First-principles data

At the r2SCAN level, R3m InGaZnO4 with Sc substituted for 6.25% of the Ga atoms (7.7×10²⁰ cm⁻³) (crystalline, Ga and Zn in distinct layers, ordered neutral dopants, lattice constants fixed at pristine r2SCAN values, SOC neglected) (remark: not checked against measurements) shows a VBM energy of the doped crystal relative to the pristine VBM, after alignment at the host cores of 0.001 eV, a retained spectral weight at the valence band maximum (VBM) of 99 %, a fraction of the valence band edge state on scandium of 0.1 %, an energy shift of the bottom of the conduction band on doping, with the cores of the host atoms lined up of 0.078 eV, a CBM spectral weight of 98 % and a Sc-projected weight of the conduction-band edge of 0.5 %.